formula  space group  system  method  volume [A^3/atom]
Ti₂CN  P6̄m2, no. 187  -  GGA-PBE  12
Sc5AlN6  C2/m  -0.5% uniaxial strain along [100]  GGA-PBE  11